DFT results

## VSn [P213], on the lattice of VGe
LDA results
D(E) averaged from about 0.2 eV below to about 0.2 eV above E_F: 0.525 states/eV per atom